DFT results

When GeSi2N4 [I-42d] is calculated with DFT-PBE, the volume is 10.4 Å³ per atom. In experiments on C (Fd-3m), the bulk modulus is 442 GPa (diamond, isothermal). We ran r2SCAN+rVV10 on cubic diamond (C) and found that its bulk modulus is 455 GPa. We ran DFT (LDA) on WMoS2Se2 [P-6m2] and found that its mean electron mass is 0.62 electron masses. When SrMgSi [No. 129] is calculated with PET-OMAD-S (machine-learned potential) (remark: without LO-TO splitting), the top optical phonon is 293 cm⁻¹. We ran DFT-PBE on NiAl<sub>3</sub> [No. 65] (remark: doubtful) and found that its mean Fermi velocity is 6.405 10⁵ m/s. We ran rVV10 on Ga4TeSe3 [P3m1] (+1.5% uniaxial strain along [11-20]) and found that its lowest optical phonon at the zone centre (negative if imaginary) is 15.36 cm⁻¹. In experiments on TmN (Fm-3m), the formation enthalpy is -1.73 eV/atom (rock salt). When TmN [No. 225] is calculated with SevenNet-l3i5 (machine-learned potential), the energy of formation is -1.86 eV per atom. When Tl<sub>3</sub>As<sub>5</sub>O<sub>9</sub> [No. 157] is calculated with SevenNet-l3i5 (machine-learned potential), the elastic constant C44 is 2.09 GPa, the Poisson's ratio (Hill average) is 0.240, the longitudinal speed of sound in a polycrystal is 1.225 km/s, the transverse speed of sound in a polycrystal is 0.716 km/s and the elastic Debye temperature is 83.66 K.